formula	space group	system	functional	result
beryllium cadmium selenide BeCdSe2	#122	-	hybrid DFT (HSE06)	mean atomic volume 22.1 Å^3/atom
Sc8Sn3GeN2	#38	-	hybrid DFT (HSE06)	calculated band gap 0.00 eV
intermetallic Pt2SnBi(100)	#59	8.4 Å film	DFT (r2SCAN)	calculated band gap 0.00 eV
PbCd3SSe3	#25	Sn(Pb), 1 in 4	DFT (PBEsol)	substitutional energy 0.30 eV